At the r²SCAN ΔSCF level, a Ga atom (with a share of the trapped electrons; neighbours O at 1.88, 1.92 and 1.93 Å; nearest metal Ga at 2.78 Å; 1.42 Å from the defect) at an O vacancy (charge 0; the missing O was bonded to 3 Ga; nearest metals Ga at 1.4 Å, Ga at 1.7 Å, Ga at 2.5 Å, Ga at 3.3 Å and Ga at 3.4 Å) in Ga$_2$O$_3$ with an amorphous structure (remark: not checked against measurements; a learned potential made the glass) shows a core-level Ga 2p binding-energy shift (relative to its element's mean in the defect-free film) of -0.35 eV.

According to r²SCAN ΔSCF on HSE06 geometries, a Ga atom (bonded to 3 N at 1.93 to 1.94 Å; 2.0 Å from the defect's centre; 4.2 Å into the GaN from the interface at the N face (000-1) of GaN) at an N vacancy (charge +1; 3.6 Å into the GaN from the interface at the N face (000-1) of GaN) in a stack of pseudomorphic Al0.25Ga0.75N on GaN(0001) (remark: atoms' shifts narrowly missed their lab check; one small model of the interface; the alloy is an ordered stand-in) has a core-level Ga 2p binding-energy shift (relative to the mean line inside the GaN without the defect) of 0.51 eV.

According to r²SCAN ΔSCF, the metal atom (of those within 4 Å) whose 1s level changes most at an O vacancy (charge +2) in amorphous In-Ga-Zn oxide (In:Ga:Zn = 1:2:1) (remark: not checked against measurements; a learned potential made the glass; without the cell's charged background, about 0.2 eV higher per unit of positive charge; some sites aren't minima in HSE06; some sites include a lasting rearrangement of the glass) has a core-level Ga 2p binding-energy shift (relative to its element's mean in the defect-free film, mean over 16 sites where that is Ga) of 0.58 eV, a core-level Ga 2p binding-energy shift (relative to its element's mean in the defect-free film, lowest of 16 sites where that is Ga) of 0.07 eV, a core-level Ga 2p binding-energy shift (relative to its element's mean in the defect-free film, highest of 16 sites where that is Ga) of 1.12 eV, a core-level Ga 2p binding-energy shift (relative to its element's mean in the defect-free film, mean over the 12 sites where it's bonded to 4 O) of 0.57 eV, a core-level Ga 2p binding-energy shift (relative to its element's mean in the defect-free film, mean over the 3 sites where it's bonded to 5 O) of 0.46 eV and a core-level In 3d binding-energy shift (relative to its element's mean in the defect-free film, mean over 6 sites where that is In) of 0.39 eV.

At the r²SCAN ΔSCF level, a Ga atom (neighbours O at 1.81, 1.84, 1.85 and 1.85 Å; nearest metal In at 3.07 Å; 2.44 Å from the defect) at interstitial H (charge +1; as a hydroxyl; nearest metals Ga at 2.4 Å, In at 2.8 Å, Ga at 2.8 Å, In at 3.0 Å and Ga at 3.1 Å) in amorphous In-Ga oxide (In:Ga = 1:2) (remark: not checked against measurements; a learned potential made the glass; without the cell's charged background, about 0.2 eV higher per unit of positive charge) shows a core-level Ga 2p binding-energy shift (relative to its element's mean in the defect-free film) of 0.12 eV.

At the LAK ΔSCF on r²SCAN geometries level, a Ga atom (with a share of the trapped electrons; neighbours O at 1.89, 1.89 and 1.94 Å; nearest metal Ga at 2.49 Å; 4.55 Å from the defect) at an O vacancy holding one H (charge -1; as H on metal; the missing O was bonded to 3 Ga; nearest metals Ga at 1.6 Å, Ga at 1.8 Å, Ga at 2.5 Å, Ga at 3.4 Å and Ga at 3.6 Å) in amorphous In-Ga-O with In:Ga = 1:5 (remark: not checked against measurements; a learned potential made the glass; metals trap two of the electrons, and in HSE06 such forms are almost never as stable as charge +1; without the cell's charged background, about 0.2 eV higher per unit of positive charge) shows a core-level Ga 2p binding-energy shift (relative to its element's mean in the defect-free film) of -0.52 eV.

At the LAK ΔSCF on r²SCAN geometries level, a metal with a share of the trapped electrons at interstitial H (charge -1; with two electrons trapped on metals) in InGaZnO$_4$ (amorphous, low density, 5.24 g/cm³) (remark: not checked against measurements; a learned potential made the glass; without the cell's charged background, about 0.2 eV higher per unit of positive charge; most sites include a lasting rearrangement of the glass; most sites are probably less stable than at charge +1) shows a core-level Ga 2p binding-energy shift (relative to its element's mean in the defect-free film, mean over 11 sites where that is Ga) of -0.38 eV, a core-level Ga 2p binding-energy shift (relative to its element's mean in the defect-free film, lowest of 11 sites where that is Ga) of -0.77 eV and a core-level Ga 2p binding-energy shift (relative to its element's mean in the defect-free film, highest of 11 sites where that is Ga) of -0.14 eV.

According to HSE06 ΔSCF on r²SCAN geometries, Ga on Al's site next to Hf on Al's site in wurtzite AlN (P63mc) (charge -1, atom: Ga with 3 N at 2.02 to 2.07 Å, part of the defect) (remark: such values missed their lab check, which had only other elements) has a core-level Ga 2p binding-energy shift (relative to Ga on Al's site at charge 0) of -1.39 eV.

According to HSE06 ΔSCF on r²SCAN geometries, a Ga atom (with a share of the trapped electrons; neighbours O at 1.88, 1.95 and 1.99 Å; nearest metal Ga at 2.55 Å; 1.69 Å from the defect) at an O vacancy (charge 0; the missing O was bonded to 1 In and 2 Ga; nearest metals Ga at 1.5 Å, Ga at 1.7 Å, In at 2.3 Å, In at 3.5 Å and In at 3.6 Å) in amorphous In-Ga-O with In:Ga = 1:1 (remark: not checked against measurements; a learned potential made the glass) has a core-level Ga 2p binding-energy shift (relative to its element's mean in the defect-free film) of -0.50 eV.

According to r²SCAN ΔSCF, a Ga atom (with a share of the trapped electrons; neighbours O at 1.89, 1.95 and 1.95 Å; nearest metal Ga at 2.59 Å; 1.56 Å from the defect) at an O vacancy (charge 0; the missing O was bonded to 2 Ga and 1 Zn; nearest metals Ga at 1.5 Å, Ga at 1.6 Å, Zn at 2.2 Å, Zn at 3.6 Å and Zn at 3.6 Å) in amorphous oxide with a metal composition of In:Ga:Zn = 1:4:1 (remark: not checked against measurements; a learned potential made the glass) has a core-level Ga 2p binding-energy shift (relative to its element's mean in the defect-free film) of -0.05 eV.

At the HSE06 ΔSCF on r²SCAN geometries level, $\mathrm{W_{Ga}}$ in zincblende GaP (F$\bar{4}$3m) (charge -1, atom: Ga with 4 P at 2.36 to 2.37 Å, 3.9 Å from the defect) (remark: such values missed their lab check, which had only other elements; one k-point can split like atoms by about 0.3 eV) shows a core-level Ga 2p binding-energy shift (relative to the perfect crystal) of -0.48 eV.

At the HSE06 ΔSCF on r²SCAN geometries level, a Ga atom (neighbours O at 1.80, 1.82, 1.90 and 1.92 Å; nearest metal In at 3.00 Å) in amorphous oxide with a metal composition of In:Ga:Zn = 2:3:1 (sample 3, generated by quenching, no defect introduced) (remark: not checked against measurements; a learned potential made the glass) shows a core-level Ga 2p binding-energy shift (relative to its element's mean in the defect-free film) of 0.05 eV.

At the r²SCAN ΔSCF level, a metal with a share of the trapped electrons at an O vacancy (charge 0) in amorphous In-Ga-Zn oxide (In:Ga:Zn = 4:1:1) (remark: not checked against measurements; a learned potential made the glass; some sites aren't minima in HSE06) shows a core-level Ga 2p binding-energy shift (relative to its element's mean in the defect-free film, mean over 8 sites where that is Ga) of -0.39 eV, a core-level Ga 2p binding-energy shift (relative to its element's mean in the defect-free film, lowest of 8 sites where that is Ga) of -0.88 eV, a core-level Ga 2p binding-energy shift (relative to its element's mean in the defect-free film, highest of 8 sites where that is Ga) of -0.09 eV and a scatter (1σ) of the core-level Ga 2p binding-energy shift (over 8 sites where that is Ga) of 0.25 eV.